[PBEsol] Zn4Mn (space group Im-3m, no. 229), uniaxial [001] strain of -1% (remark: not the ground state): total magnetic moment per atom = 0.00 μB/atom